1. orthorhombic Ga$_2$AlN$_3$ (No. 71), -3% uniaxial deformation along [100], cell otherwise fixed: DFT (PBEsol) low-frequency dielectric constant 31.5
2. tetragonal Sr$_2$H$_2$ClBr (No. 99), P = 4 GPa: DFT (PBEsol) low-frequency dielectric constant 8.1